DFT results

crystal, space group, system, theory, result
Pb4SnSe4Te(010), "Cm, #8", 4.3 Å thick, hybrid DFT (HSE06), γ_surf 0.16 J/m²
ZrSn3Se8, "P2/m, #10", "isolated sheet, 1-layer slab", r2SCAN+D3(BJ), formation enthalpy -0.62 eV per atom